Simulation summary

Mg₂ZnO₃ (Cmmm) by r2SCAN -> lattice constant a 4.228 Å, cell parameter along the b axis 12.69 Å, unit-cell edge length c 4.225 Å